DFT results

compound & space group & functional & m$_{e}$* (DOS) [m_0] & CB effective density of states at 300 K [per cm³] & spacing of the two lowest CBs [eV] & hole effective mass m$_{p}$* [m_0] & m*$_{DOS}$,h [m_0] & effective density of states for holes at T = 300 K [per cm³] \\
\hline
Th$_{2}$H$_{2}$TeSe$_{2}$ & R-3m & r²SCAN+rVV10 & 0.67 & 1.4e+19 & 0.06 & 1.2 & 4.5 & 2.4e+20 \\